{"formula": "LiBS₂", "sg": "I4̄2d", "xc": "MACE-MPA-0 (machine-learned potential)", "C44 [GPa]": 54.14, "maximum zone-centre phonon frequency ω_max of the modelled cell [cm-1]": 654.2, "νH": 0.289, "polycrystalline longitudinal sound velocity [km/s]": 7.593, "shear sound speed (polycrystalline) [km/s]": 4.134, "ΘD (elastic) [K]": 558.5}
{"formula": "ω-Ta", "xc": "r²SCAN-L", "density of states N(E) averaged over approximately EF ± 0.4 eV [states/eV per atom]": 1.006}
{"formula": "CrRh₃Zn₂", "sg": "P4/mmm", "xc": "r²SCAN", "magnetic moment [μB/atom]": 0.41}
{"formula": "PtRhIn₄", "sg": "Pmmn", "case": "m/n superlattice, m = 2, n = 2", "xc": "r²SCAN", "heat of formation [eV atom⁻¹]": -0.50}
{"formula": "LaZnGa₂Ge", "sg": "I4mm", "xc": "r²SCAN", "density of states N(E) averaged over approximately EF ± 0.4 eV [states/eV per atom]": 0.328}
{"formula": "TiIr₂", "sg": "C2/m", "xc": "MACE-MPA-0 (machine-learned potential)", "Voigt–Reuss–Hill shear modulus [GPa]": 128.2, "VRH Young's modulus [GPa]": 331.9, "νH": 0.295, "polycrystalline longitudinal sound velocity [km/s]": 5.209, "shear sound speed (polycrystalline) [km/s]": 2.810, "ΘD (elastic) [K]": 380.9}
{"formula": "Nb₂SnSiAs₂", "sg": "P4̄m2", "case": "m/n superlattice, m = 1, n = 1", "xc": "MGGAC", "density of states N(E) averaged over approximately EF ± 0.4 eV [states/eV per atom]": 0.254}
{"formula": "LaFeO₃", "sg": "Pm3̄m", "expt.": "LaFeO3 (orthorhombic perovskite, Pbnm, Pnma): density = 6.705 g/cm³ (powder, XRD Rietveld refinement)", "xc": "GGA-PBEsol", "ρ_calc [g cm⁻³]": 7.303, "average nearest-neighbour interatomic distance [Å]": 2.061, "a-axis lattice constant [Å]": 3.808, "avg. distance from Fe to its 6 NNs [Å]": 1.904}